Calculated properties

[CCSD(T)//ωB97X-D3(BJ)] process ZrCl₂(OH)(g) + e⁻ → ZrCl(OH)(g) + Cl⁺(g) + 2e⁻ (remark: not checked against measurements; a ground state's spin is unsure): thermochemical reaction threshold ΔE(0 K) = 18.28 eV
[PBE0-D3(BJ)//ωB97X-D3(BJ)] polar dissociation of an isolated MoF₂Cl molecule to MoF₂⁺ and Cl⁻ by electron impact (remark: not checked against measurements): thermochemical reaction threshold ΔE(0 K) = 9.41 eV
[r2SCAN-D4//ωB97X-D3(BJ)] process GaFBr₂(g) + e⁻ → GaBr₂(g) + F⁺(g) + 2e⁻ (remark: not checked against measurements): thermochemical reaction threshold ΔE(0 K) = 22.57 eV
[ωB97M-V//ωB97X-D3(BJ)] gas-phase ion-pair formation e⁻ + HfCp2Me → HfCpMe⁺ + Cp⁻ + e⁻ (remark: not checked against measurements): thermochemical reaction threshold ΔE(0 K) = 8.99 eV
[CCSD(T)//ωB97X-D3(BJ)] gas-phase dissociative electron attachment e⁻ + YEtCl2 → YEtCl⁻ + Cl (remark: not checked against measurements): thermochemical reaction threshold ΔE(0 K) = 4.16 eV
[PBE0-D3(BJ)//ωB97X-D3(BJ)] gas-phase dissociative ionization e⁻ + ZnEt(OMe) → Zn(OMe) + C2H5⁺ + 2 e⁻ (remark: not checked against measurements): thermochemical reaction threshold ΔE(0 K) = 10.98 eV
[B2GP-PLYP-D3(BJ)//ωB97X-D3(BJ)] the gas-phase dissociative ionization e⁻ + InMe2(dmae) → InMe(dmae) + CH3⁺ + 2 e⁻, dmae: 2-dimethylaminoethoxo (remark: not checked against measurements): thermochemical reaction threshold ΔE(0 K) = 12.49 eV
[r2SCAN-D4//ωB97X-D3(BJ)] the gas-phase dissociative electron attachment e⁻ + LiCl → Li + Cl⁻ (remark: not checked against measurements): thermochemical reaction threshold ΔE(0 K) = 1.16 eV